unmodified ZrN (100) surface, ordered monolayer of the phosphonic acid C12H27O3P (R-PO(OH)2 → RPO3H* + ½ H2, R = dodecyl), coverage 4.77 molecules nm⁻², 1 per surface cell by rev-vdW-DF2 (remark: this kind of calculation missed its lab check) -> monolayer thickness (from the uncoated surface's top atom to the molecules', not counting H) 16.9 Å
unmodified RuAl (110) surface, ordered monolayer of the phosphonic acid C7H9O3P (R-PO(OH)2 → RPO3H* + ½ H2, R = benzyl), coverage 3.99 molecules nm⁻², 2 per surface cell by rev-vdW-DF2 (remark: this kind of calculation missed its lab check; r2SCAN+rVV10's magnetism here may be an artefact) -> monolayer thickness (from the uncoated surface's top atom to the molecules', not counting H) 7.9 Å
unmodified MgO (100) surface, ordered monolayer of the phosphonic acid C8H19O3P (R-PO(OH)2 → RPO3H* + H*, R = octyl, H* on a surface anion), coverage 3.79 molecules nm⁻², 1 per surface cell by rev-vdW-DF2 (remark: this kind of calculation missed its lab check) -> monolayer thickness (from the uncoated surface's top atom to the molecules', not counting H) 9.8 Å
bare anatase TiO2(101), ordered monolayer of the carboxylic acid C7H5F9O2 (R-COOH → RCOO* + H*, R = 1H,1H,2H,2H-perfluorohexyl, H* on a surface anion), 2.07 molecules per nm², 2 per cell by rev-vdW-DF2 (remark: this kind of calculation missed its lab check) -> monolayer thickness (from the uncoated surface's top atom to the molecules', not counting H) 6.0 Å
unmodified WO3(001) in the monoclinic phase, ordered monolayer of the thiol C6HF5S (R-SH → RS* + H*, R = pentafluorophenyl, H* on a surface anion), coverage 3.69 molecules nm⁻², 2 per surface cell by rev-vdW-DF2 (remark: this kind of calculation missed its lab check; protons moved, so the layer isn't quite the equation's product) -> monolayer thickness (from the uncoated surface's top atom to the molecules', not counting H) 5.3 Å
unmodified AlN (10-10) surface, ordered monolayer of the thiol C10H5F17S (R-SH → RS* + H*, R = 1H,1H,2H,2H-perfluorodecyl, H* on a surface anion), coverage 2.16 molecules nm⁻², 1 per surface cell by rev-vdW-DF2 (remark: this kind of calculation missed its lab check) -> monolayer thickness (from the uncoated surface's top atom to the molecules', not counting H) 9.6 Å
bare TiN(100), ordered monolayer of the thiol C11H22S (R-SH → RS* + ½ H2, R = undec-10-enyl), 3.2 molecules per nm², 2 per cell by rev-vdW-DF2 (remark: this kind of calculation missed its lab check) -> monolayer thickness (from the uncoated surface's top atom to the molecules', not counting H) 10.6 Å
(111) face of bare platinum, ordered monolayer of the thiol C11H25NS (R-SH → RS* + ½ H2, R = 11-aminoundecyl), coverage 5 molecules nm⁻², 1 per surface cell by rev-vdW-DF2 (remark: this kind of calculation missed its lab check) -> monolayer thickness (from the uncoated surface's top atom to the molecules', not counting H) 14.9 Å
(111) face of bare rhodium, ordered monolayer of the thiol C11H24S (R-SH → RS* + ½ H2, R = undecyl), coverage 5.36 molecules nm⁻², 1 per surface cell by rev-vdW-DF2 (remark: this kind of calculation missed its lab check) -> monolayer thickness (from the uncoated surface's top atom to the molecules', not counting H) 16.0 Å
(0001) face of bare cobalt, ordered monolayer of the thiol C12H10S (R-SH → RS* + ½ H2, R = biphenyl-4-yl), coverage 3.81 molecules nm⁻², 2 per surface cell by rev-vdW-DF2 (remark: this kind of calculation missed its lab check) -> monolayer thickness (from the uncoated surface's top atom to the molecules', not counting H) 8.9 Å
bare Ga2O3(010) in its β phase, ordered monolayer of the sulfonic acid C4H10O3S (R-SO3H → RSO3* + H*, R = butyl, H* on a surface anion), coverage 2.91 molecules nm⁻², 2 per surface cell by rev-vdW-DF2 (remark: this kind of calculation missed its lab check) -> monolayer thickness (from the uncoated surface's top atom to the molecules', not counting H) 5.1 Å
(111) face of bare nickel, ordered monolayer of the carboxylic acid C13H26O2 (R-COOH → RCOO* + ½ H2, R = dodecyl), coverage 3.85 molecules nm⁻², 1 per surface cell by rev-vdW-DF2 (remark: this kind of calculation missed its lab check) -> monolayer thickness (from the uncoated surface's top atom to the molecules', not counting H) 13.0 Å
(100) face of bare copper, ordered monolayer of the phosphonic acid C6H2F5O3P (R-PO(OH)2 → RPO3H* + ½ H2, R = pentafluorophenyl), coverage 3.16 molecules nm⁻², 2 per surface cell by rev-vdW-DF2 (remark: this kind of calculation missed its lab check) -> monolayer thickness (from the uncoated surface's top atom to the molecules', not counting H) 8.3 Å
(111) face of bare iridium, ordered monolayer of the phosphonic acid C11H25O4P (R-PO(OH)2 → RPO3H* + ½ H2, R = 11-hydroxyundecyl), coverage 3.93 molecules nm⁻², 1 per surface cell by rev-vdW-DF2 (remark: this kind of calculation missed its lab check) -> monolayer thickness (from the uncoated surface's top atom to the molecules', not counting H) 13.3 Å
bare β-Mo2N-type tetragonal W2N(001), ordered monolayer of the thiol C6H6S (R-SH → RS* + ½ H2, R = phenyl), coverage 3.64 molecules nm⁻², 2 per surface cell by rev-vdW-DF2 (remark: this kind of calculation missed its lab check; a ring has leant over, and binds through its carbons) -> monolayer thickness (from the uncoated surface's top atom to the molecules', not counting H) 4.3 Å
pristine α-Al2O3(0001), ordered monolayer of the carboxylic acid C12H25NO2 (R-COOH → RCOO* + H*, R = 11-aminoundecyl, H* on a surface anion), coverage 2.56 molecules nm⁻², 1 per surface cell by rev-vdW-DF2 (remark: this kind of calculation missed its lab check) -> monolayer thickness (from the uncoated surface's top atom to the molecules', not counting H) 10.3 Å